{"compound": "ordered Fe2As0.5P0.5", "space_group": "Imma, no. 74", "method": "r²SCAN", "remark": "not the ground state; without LO-TO splitting", "maximum zone-center phonon frequency (no LO-TO splitting) [1/cm]": 397}
{"compound": "CaNiP2Pd", "space_group": "I-4m2, no. 119", "system": "under uniaxial strain of +3.6% in the [001] direction, other dimensions fixed", "method": "PBEsol", "remark": "without LO-TO splitting", "maximum zone-center phonon frequency (no LO-TO splitting) [1/cm]": 348}
{"compound": "Au2RhSc", "space_group": "P4/mmm, no. 123", "method": "PET-OMat-S (machine-learned potential)", "remark": "without LO-TO splitting", "maximum zone-center phonon frequency (no LO-TO splitting) [1/cm]": 218}
{"compound": "CdZn3S4", "space_group": "P-4m2", "method": "r²SCAN+D4", "remark": "without LO-TO splitting", "maximum zone-center phonon frequency (no LO-TO splitting) [1/cm]": 333}